Calculated properties

crystal & space group & theory & widening of HSE06's gap by G0W0 [eV] \\
\hline
InSbS$_{3}$ & No. 11 & derived from G0W0 from HSE06 & 0.15 \\